Simulation summary

- trigonal ScAl3S4F4 (P3m1): SevenNet-0+D3(BJ) (machine-learned potential) ΔEf -2.1 eV/atom
- monoclinic Ba5BiSbO2 (Cm): rMS-RPBEl (remark: doubtful: it includes the strain energy of another functional's geometry) ΔEf -1.6 eV/atom
- WTiSi2C4 (P3m1), P3m1 order with 10% unlike pairs: PBEsol ΔEf 0.0 eV/atom
- tetragonal Ti2Nb2WRu3 (I4mm): LDA (remark: doubtful: it includes the strain energy of another functional's geometry) ΔEf -0.4 eV/atom